Computed values

crystal  symmetry  method  shear modulus (VRH average) [GPa]  E<sub>VRH</sub> [GPa]  elastic stiffness constant C<sub>11</sub> [GPa]  elastic stiffness constant C<sub>12</sub> [GPa]  elastic stiffness constant C<sub>13</sub> [GPa]
hexagonal NaScS<sub>2</sub>  P6<sub>3</sub>/mmc  LDA  35.28  88.81  128.5  36.92  30.63